Calculated properties

RbAuS2O8 in No. 2, neutral H_i, 36-atom supercell; r²SCAN50; theoretical ε(lowest unoccupied) − ε(highest occupied): 5.730 eV; total magnetic moment per cell: 1 μB; max. atomic spin moment m_s: 0.651 μB
CsKCdSn in Amm2; GGA-PBEsol; theoretical ε(lowest unoccupied) − ε(highest occupied): 0.115 eV
ScOF in Pnma, P substituting for O, 1 in 16; r²SCAN0; theoretical ε(lowest unoccupied) − ε(highest occupied): 2.887 eV; total magnetic moment per cell: 1 μB; max. atomic spin moment m_s: 0.504 μB
InAl2BAs4 in R3m, neutral As-on-Al antisite (site 2 of 2), 32-atom cell; MS-B86bl; theoretical ε(lowest unoccupied) − ε(highest occupied): 0.000 eV
Nb2O5 (niobium pentoxide) in No. 2, Co_Nb, 1 out of 8; HISS; theoretical ε(lowest unoccupied) − ε(highest occupied): 1.938 eV; total magnetic moment per cell: 4 μB; max. atomic spin moment m_s: 2.244 μB
Sn5Ge8C in No. 8, neutral V_Ge (site 7 of 8), 42-atom supercell; HSE; theoretical ε(lowest unoccupied) − ε(highest occupied): 0.000 eV
Na3Ba3SbBi2 in No. 157, neutral Bi_i, 27-atom supercell; r²SCAN; theoretical ε(lowest unoccupied) − ε(highest occupied): 0.000 eV
CuTa2O6 (copper(II) tantalate) in No. 44; WC; theoretical ε(lowest unoccupied) − ε(highest occupied): 0.265 eV